Calculated properties

crystal	system	functional	remark	minimum S-W distance between adsorbate S and surface W [angstrom]
BuSH adsorbed on bare W(110)	undissociated, 0.88 molecules/nm²	vdW-DF2	at best metastable, as a reacted form is lower in r2SCAN+rVV10	2.53